First-principles data

According to PET-OMat-S (machine-learned potential), orthorhombic Ga$_{3}$Al$_{3}$N$_{5}$P (space group Pmm2, no. 25) (-1% uniaxial strain along [010]) has a strain energy of 0.839 meV atom⁻¹ and an axial stress under uniaxial loading (tensile positive) of -2.173 GPa.
According to GFN1-xTB (tight binding), orthorhombic HfZrTi$_{6}$N$_{8}$ (space group Fmmm, no. 69) (+3% shear strain between [100] and [010]) has a strain energy of 2.838 meV atom⁻¹ and a shear component of the stress tensor of 3.198 GPa.
At the PET-OMat-S (machine-learned potential) level, tetragonal MnN (space group I4/mmm, no. 139) (+2% biaxial strain in the (100) plane) shows a strain energy of 5.308 meV atom⁻¹ and a half-trace of the in-plane stress tensor (compression negative) of 4.016 GPa.
At the PET-OMAD-S (machine-learned potential) level, monoclinic Pd$_{5}$AuAgIn$_{5}$ (space group Cm, no. 8) (+1% biaxial strain in the (100) plane) shows a strain energy of 2.090 meV atom⁻¹ and a half-trace of the in-plane stress tensor (compression negative) of 1.659 GPa.